First-principles data

Within DFT-r2SCAN, Na4Mg4Bi3Sb (Pmc21) is found to have a net magnetic moment of 0.00 μB/atom.
Al2B2O7Sn (R-3) was studied in r2SCAN+rVV10, where its net magnetic moment equals 0.00 μB/atom.
NRe4W (P3m1) was studied in DFT-r2SCAN, where its net magnetic moment equals 0.00 μB/atom.
Within r2SCAN+rVV10, BH6KRb2 (P3m1) is found to have a net magnetic moment of 0.00 μB/atom.
Within DFT-HSE06, AsBrIn2Se (P3m1) is found to have a net magnetic moment of 0.00 μB/atom.
Tl2SeO3 (C2) was studied in r2SCAN+rVV10, where its net magnetic moment equals 0.00 μB/atom.
Within r2SCAN+rVV10, F3K3O3W (R3) is found to have a net magnetic moment of 0.00 μB/atom.
CsB3H8 (Cmc21) was studied in DFT-r2SCAN, where its net magnetic moment equals 0.00 μB/atom.
Within DFT (LDA), AlB3Nb2 (P6/mmm) is found to have a net magnetic moment of 0.00 μB/atom.
Within DFT-r2SCAN, PtGa4 (P4/mmm) is found to have a net magnetic moment of 0.00 μB/atom.
CuNaSe3Zr (Pnma) was studied in DFT-HSE06, where its net magnetic moment equals 0.00 μB/atom.
BeTe3Zn2 (Cc) was studied in DFT-HSE06, where its net magnetic moment equals 0.00 μB/atom.
Within r2SCAN+rVV10, zinc-blende beryllium telluride is found to have a net magnetic moment of 0.00 μB/atom.
Within DFT-r2SCAN, Mg6N2PSb (I-42m) is found to have a net magnetic moment of 0.00 μB/atom.
Within DFT-r2SCAN, BaCdPd (P6_3/mmc) is found to have a net magnetic moment of 0.00 μB/atom.
AgPd2Ra2 (Immm) was studied in DFT-r2SCAN, where its net magnetic moment equals 0.00 μB/atom.
WI4Br2 (C2/m) was studied in rev-vdW-DF2, where its net magnetic moment equals 0.00 μB/atom.
LaB2C6 (Cmmm) was studied in DFT-r2SCAN, where its net magnetic moment equals 0.00 μB/atom.
AuTe3TlZr (Cmc2_1) was studied in DFT-r2SCAN, where its net magnetic moment equals 0.00 μB/atom.
Within DFT-PBEsol, AuLaY (Pnma) is found to have a net magnetic moment of 0.00 μB/atom.
Within r2SCAN+U, F5Mn2 (P-1) is found to have a net magnetic moment of 0.00 μB/atom.
Within r2SCAN+rVV10, Br2HK (P4/mbm) is found to have a net magnetic moment of 0.00 μB/atom.
CuH6LiSr2 (Pm-3m) was studied in DFT-r2SCAN, where its net magnetic moment equals 0.00 μB/atom.
C2CeRu (Amm2) was studied in DFT-r2SCAN, where its net magnetic moment equals 0.00 μB/atom.